Simulation summary

Task: estimate the r2SCAN result for ordered Sr₀.₅Ca₀.₅O (P3̄m1).
Answer: average electron effective mass 0.76 m₀

Q: What does r²SCAN+D3(BJ)-ATM give for SrInAlS₄ (strontium indium aluminum sulfide) (P4/nbm) (constrained to the SrGaAlS₄ lattice)?
A: The average electron effective mass is 0.31 m₀.

Q: What does WC give for chalcopyrite MgGeAs₂ (pressure: 2 GPa)?
A: The average electron effective mass is 0.07 m₀.

Task: estimate the PBEsol result for PbZn₂O₃ (lead zinc oxide) (Immm).
Answer: average electron effective mass 0.92 m₀

Task: estimate the PBEsol result for CsPCl₆ (F4̄3m).
Answer: average electron effective mass 0.83 m₀

Q: What does WC give for LiLaO2 (R-3m)?
A: The average electron effective mass is 1.58 m₀.

Q: What does BEEF-vdW give for Zn₆S₂Te₃Se (P1) (pressure: 4 GPa)?
A: The average electron effective mass is 0.13 m₀.

Task: estimate the r2SCAN result for ScZn₃AlO₆ (scandium zinc aluminum oxide) (R3m) (pressure: 1.5 GPa).
Answer: average electron effective mass 0.36 m₀